| compound | system | method | shortest Hf-O bond distance [Å] | maximum Hf–O bond length [Å] | Hf–N bond length to the adsorbate [Å] |
|---|---|---|---|---|---|
| hydroxylated monoclinic HfO2(001), with 7.6 bridging OH per nm² | surface Hf atom (bonded to 7 O, and to N of the adsorbate; 1.3 Å below the adsorbate-free surface's top heavy atom) beside intact adsorbed N2H4, coverage 0.95 per nm² | r2SCAN+rVV10 | 2.04 | 2.36 | 2.45 |